First-principles data

Q: What does r²SCAN+rVV10 give for CoVAsO6 [Cc]?
A: The maximum site-projected spin moment is 2.504 μ_B.

Task: estimate the DFT (PBE) result for TaNbW2C4 [P2/m, monoclinic] (biaxial ε∥ = +1%, (100) plane).
Answer: atomic volume 11.0 Å³/atom